DFT results

According to r2SCAN+rVV10, HfCl4 adsorbed on the α-cristobalite SiO2 (101) surface (4.9 single silanols nm⁻²) (associative (non-dissociative) adsorption at 0.61 nm⁻²) has a slab deformation energy of 0.59 eV, an adsorbate distortion energy of 1.18 eV, an E_int between the deformed adsorbate and surface of -2.93 eV, a nonlocal correlation contribution to the adsorption energy (dispersion) of -0.45 eV, a ΔZPE of adsorption of 0.02 eV and a highest harmonic wavenumber of the adsorbate of 383 1/cm.